DFT results

Task: estimate the DFT (r2SCAN) result for Ti6Rh5Pt (Immm).
Answer: average Bader charge of Ti 1.41 e, average Bader charge of Rh -1.36 e and average Bader charge of Pt -1.70 e

Task: estimate the DFT (r2SCAN) result for CaYZnAl (F-43m).
Answer: average Bader charge of Ca 1.29 e, average Bader charge of Y 1.41 e, average Bader charge of Zn -1.10 e and average Bader charge of Al -1.60 e